Calculated properties

HSE06 (on a learned potential's structures, which DFT didn't relax again where its forces were small, with any size correction from that potential's own relaxations, and in HSE06's lattice) run on Cu16Cd7ZnSi8S32 (Cm), ion: Cu, by: vacancy, directions: 1 finished: activation energy for copper migration by the vacancy mechanism along the most favourable path, calculated with HSE06 = 0.81 eV